Calculated properties

| Crystal | Symmetry | Theory | Result |
|---|---|---|---|
| C14H11ClN2OS | P-1 | r2SCAN+rVV10 | stiffness coefficient c45 3.3 GPa; stiffness coefficient c46 -1.5 GPa; stiffness coefficient c56 -1.4 GPa |
| CaYCuS3 | Pnma | DFT-r2SCAN | principal component of the electric field gradient at the copper site -1.18 ×10²¹ V/m²; copper electric field gradient (EFG) asymmetry parameter 0.39; magnitude of C_Q(Cu) 6.28 MHz; max. NQR freq. (Cu) 3.22 MHz |
| Cs3Ce3ThSe8 | R-3m | r2SCAN+rVV10 | energy offset ΔE to the next same-spin valence band 0.00 eV; magnitude of the VBM offset between spin channels 0.02 eV |
| CsRb2PtO4 | Immm | DFT-r2SCAN | Pt spin moment magnitude (with SOC) 0.83 μ_B; O spin moment magnitude (with SOC) 0.38 μ_B |
| MgZrIr2 | P4/mmm | DFT-r2SCAN | minimum magnesium–iridium bond distance d_min 2.76 angstrom; minimum zirconium–iridium bond distance d_min 2.78 angstrom |
| Rb2NpBr4Cl2 | C2/m | r2SCAN+rVV10 | computed band gap 1.56 eV |
| ordered Rb1.5Na0.5ZnF4 | P-3m1 | r2SCAN shifted to the HSE06 gap | energy at which direct absorption first reaches 1 per micrometre 7.19 eV; computed absorption onset relative to the band gap 0.03 eV; energy at which direct absorption first reaches 10 per micrometre 8.65 eV; linear absorption coefficient (direct transitions, 589 nm) 0.00 per μm; maximum theoretical PV efficiency for a 0.5-micrometer-thick absorber (direct absorption only) 0.0 % |
| CrMn2Si6 | C222 | DFT-r2SCAN | electron effective mass m_e* along the c direction 1.5 m_e; m_e*[010] 2.2 m_e; electron effective mass along the a axis 3.1 m_e |
| Zr7Co2Au2 | Imm2 | DFT-r2SCAN | density of states at the Fermi level with spin-orbit coupling 0.81 per eV per atom |
| Ti2Mn2Ir2GaGe | P-4m2 | DFT-r2SCAN | density of states at the Fermi level with spin-orbit coupling 0.69 per eV per atom |
| AgPb4O4Cl | P4/n | r2SCAN+rVV10 | avg. Bader vol. (Ag) 18.8 Å³; avg. Bader vol. (Pb) 26.5 Å³; avg. Bader vol. (O) 14.0 Å³; avg. Bader vol. (Cl) 27.2 Å³ |
| TaNTe | R-3m | r2SCAN+rVV10 | density of states at the Fermi level with spin-orbit coupling 0.27 per eV per atom |
| Sc3Rh4Sn | R-3m | DFT-r2SCAN | L* value 70; a* coordinate in CIELAB color space 2; b* (CIELAB color) 7; chroma (C*_ab) 7 |
| CoNb4Te4 | Pbam | r2SCAN+rVV10 | partial DOS of Co 3d states at E_F per eV and Co atom 0.67; partial DOS of Nb 4d states at E_F per eV and Nb atom 0.72; partial DOS of Te 5s states at E_F per eV and Te atom 0.005; partial DOS of Te 5p states at E_F per eV and Te atom 0.15 |
| RbCu3Sc2S5 | Cmcm | DFT-HSE06 | computed E_g^dir 2.11 eV; computed electronic band gap E_g with SOC included 2.11 eV |
| Sr3TaAs4 | Pnma | DFT-HSE06 | computed band gap 0.00 eV |